BiZn2Sb3 (space group #14) by strained cells' stresses (r2SCAN) → longitudinal elastic constant supplied to AMSET 70 GPa
CuSbTe2 (space group #62), temperature: 600, carriers: holes, doping: 19 by strained cells' stresses (r2SCAN+rVV10) → longitudinal elastic constant supplied to AMSET 70 GPa
SnGa4Sb2Te (space group #121) by strained cells' stresses (r2SCAN+rVV10) → longitudinal elastic constant supplied to AMSET 92 GPa
Cu2BaO4 (space group #88), temperature: 900, bands: hse06, carriers: electrons, doping: 19 by strained cells' stresses (r2SCAN) → longitudinal elastic constant supplied to AMSET 157 GPa
HgMg2Te3 (space group #43), temperature: 900, bands: hse06, carriers: holes, doping: 19 by strained cells' stresses (r2SCAN) → longitudinal elastic constant supplied to AMSET 56 GPa
InAuZn2Te4 (space group #7), temperature: 300, bands: hse06, carriers: electrons, doping: 19 by strained cells' stresses (r2SCAN+rVV10) → longitudinal elastic constant supplied to AMSET 78 GPa
CaPo (space group #194), temperature: 900, bands: hse06, carriers: electrons, doping: 19 by strained cells' stresses (r2SCAN+rVV10) → longitudinal elastic constant supplied to AMSET 68 GPa
α-MgH2 (space group P42/mnm), temperature: 300, bands: hse06, carriers: electrons, doping: 19 by strained cells' stresses (r2SCAN) → longitudinal elastic constant supplied to AMSET 103 GPa
SnKSb (space group #186), temperature: 600, carriers: electrons, doping: 19 by strained cells' stresses (r2SCAN+rVV10) → longitudinal elastic constant supplied to AMSET 47 GPa
Sn13Te10S3 (space group R3), temperature: 300, bands: hse06, carriers: holes, doping: 19 by strained cells' stresses (r2SCAN+rVV10) → longitudinal elastic constant supplied to AMSET 60 GPa
Au3La3Sb4 (space group #220), temperature: 600, bands: hse06, carriers: holes, doping: 19 by strained cells' stresses (r2SCAN+rVV10) → longitudinal elastic constant supplied to AMSET 139 GPa
Au3TaTe4 (space group P-43m), temperature: 600, bands: hse06, carriers: holes, doping: 19 by strained cells' stresses (r2SCAN+rVV10) → longitudinal elastic constant supplied to AMSET 56 GPa
cubic spinel Ga2ZnO4, temperature: 300, bands: hse06, carriers: electrons, doping: 19 by strained cells' stresses (r2SCAN) → longitudinal elastic constant supplied to AMSET 314 GPa
CuTlO (space group #119), temperature: 600, bands: hse06, carriers: electrons, doping: 19 by strained cells' stresses (r2SCAN+U) → longitudinal elastic constant supplied to AMSET 45 GPa
Sc3Cu3Sb4 (space group I-43d), temperature: 300, bands: hse06, carriers: holes, doping: 19 by strained cells' stresses (r2SCAN) → longitudinal elastic constant supplied to AMSET 150 GPa
AgCu3O2 (space group I4132), temperature: 600, bands: hse06, carriers: electrons, doping: 19 by strained cells' stresses (r2SCAN+U) → longitudinal elastic constant supplied to AMSET 111 GPa
BiAlNaSb3 (space group #62), temperature: 600, bands: hse06, carriers: holes, doping: 19 by strained cells' stresses (r2SCAN+rVV10) → longitudinal elastic constant supplied to AMSET 46 GPa
Ge4SbTe4 (space group P3m1), temperature: 300, bands: hse06, carriers: electrons, doping: 19 by strained cells' stresses (r2SCAN+rVV10) → longitudinal elastic constant supplied to AMSET 73 GPa
Na2ZnPbSn4 (space group P1), temperature: 600, bands: hse06, carriers: holes, doping: 19 by strained cells' stresses (r2SCAN) → longitudinal elastic constant supplied to AMSET 62 GPa
MgSb2Te2Se2 (space group #166), temperature: 300, bands: hse06, carriers: electrons, doping: 19 by strained cells' stresses (r2SCAN+rVV10) → longitudinal elastic constant supplied to AMSET 63 GPa
alpha-HgS, temperature: 600, bands: hse06, carriers: electrons, doping: 19 by strained cells' stresses (r2SCAN) → longitudinal elastic constant supplied to AMSET 32 GPa
AuK2P (space group #63), temperature: 600, bands: hse06, carriers: electrons, doping: 19 by strained cells' stresses (r2SCAN) → longitudinal elastic constant supplied to AMSET 40 GPa
Pt4SrAs6 (space group #15) by strained cells' stresses (r2SCAN) → longitudinal elastic constant supplied to AMSET 208 GPa
alpha-PbO2-type GeO2, temperature: 300, bands: hse06, carriers: electrons, doping: 19 by strained cells' stresses (r2SCAN) → longitudinal elastic constant supplied to AMSET 461 GPa